First-principles data

Formula; Space group; Case; Functional; Remark; γ_surf [J/m²]
(110) zinc-blende aluminum nitride surface; -; 13.8 Å film; PBE+D3(BJ); doubtful: it includes the strain energy of another functional's geometry; 2.8
(001) rock-salt silver chloride surface; Fm-3m; 11.1 Å film; r²SCAN; -; 0.2
(001) GaS8W4 surface; F-43m; 4.9 Å film; PET-OMat-S (machine-learned potential); -; 0.4
(001) N3TiZr2 surface; I4/mmm; 20.3 Å film; PET-OMAD-S (machine-learned potential); -; 1.2
(010) FeB-type lanthanum monosilicide surface; -; 7.9 Å film; PBE; doubtful: it includes the strain energy of another functional's geometry; 0.8
yttrium orthoaluminate (YAlO3); R-3c; (11-20) slab, 7.9 Å film; SevenNet-l3i5+D3(BJ) (machine-learned potential); -; 1.6
(010) CoFeNi surface; Imm2; 5.3 Å film; PBE; doubtful: it includes the strain energy of another functional's geometry; 2.8
CsLiS; P63/mmc; (11-20) surface, 8.5 Å film; rSCAN; doubtful: it includes the strain energy of another functional's geometry; 0.3
silver copper sulfide (AgCuS); Cmcm; (010) slab, 13.4 Å film; vdW-DF-cx; doubtful: it includes the strain energy of another functional's geometry; 0.7
MgIn3; I4/mmm; (100) surface, 11.5 Å film; PBE; -; 0.4
(11-20) AgCoSi4 surface; R-3m; 7.6 Å film; PBEsol; -; 1.2
(11-20) CdCuS2 surface; P3m1; 3.8 Å film; PBEsol; -; 0.4
(11-20) AsBInP surface; P3m1; 3.7 Å film; PBEsol+D3(BJ); doubtful: it includes the strain energy of another functional's geometry; 0.6
(010) B2CoNi surface; Amm2; 7.2 Å film; SevenNet-l3i5 (machine-learned potential); -; 2.4
(11-20) N2NbZr surface; P-6m2; 7.7 Å film; PBE; -; 2.3
niobium phosphide (NbP); I41md; (110) slab, 5.9 Å film; PBE; doubtful: it includes the strain energy of another functional's geometry; 2.1